{"compound": "Sr2ZnI6", "space_group": "P-1", "method": "r2SCAN+rVV10", "magnetization M [μB per atom]": 0.00}